Calculated properties

CaLa2SnO6 (R-3) by r2SCAN -> V/N 14.5 Å³ per atom